Computed values

formula & symmetry & case & functional & surface energy [J/m2] \\
\hline
AlCoTc & I4mm, No. 107 & (103)-oriented surface & r2SCAN meta-GGA & 2.2 \\
Co4FeMn3 & P4/mmm, No. 123 & (103)-oriented surface & r2SCAN meta-GGA & 2.5 \\
Ga2InN3 & Cm, No. 8 & (101)-oriented surface & r2SCAN+rVV10 & 1.8 \\
HfSiO4 & I41/amd & (100) surface & r2SCAN meta-GGA & 1.2 \\
AlCoMn & I4mm, No. 107 & (105)-oriented surface & r2SCAN meta-GGA & 2.0 \\
Bi2Ca & Cmcm, No. 63 & (131)-oriented surface & r2SCAN+rVV10 & 0.6 \\
Hf3O8Zr & P2, No. 3 & (11-1)-oriented surface & r2SCAN meta-GGA & 1.5 \\
MnFeGa & Pnma & (201) surface & r2SCAN meta-GGA & 1.7 \\
MnNi2 & I41/amd, No. 141 & (001)-oriented surface & r2SCAN meta-GGA & 2.1 \\
B2Fe5Si & I4/mcm, No. 140 & (110)-oriented surface & r2SCAN meta-GGA & 2.4 \\
BiF4Na & P4/mmm, No. 123 & (100)-oriented surface & r2SCAN meta-GGA & 0.4 \\
Heusler Co2FeGa & - & (210)-oriented surface & r2SCAN meta-GGA & 2.5 \\
CuGe2Hf & P4/nmm, No. 129 & (111)-oriented surface & r2SCAN meta-GGA & 1.6 \\
AuCu5 & Cmmm, No. 65 & (151)-oriented surface & r2SCAN meta-GGA & 1.5 \\
B3FeMo4 & I4/mcm, No. 140 & (103)-oriented surface & r2SCAN meta-GGA & 3.4 \\
BFeW & Pnma, No. 62 & (013)-oriented surface & r2SCAN meta-GGA & 3.4 \\